When ilmenite-type zinc metagermanate is calculated with MACE-MPA-0 (machine-learned potential), the elastic constant C44 is 20.66 GPa.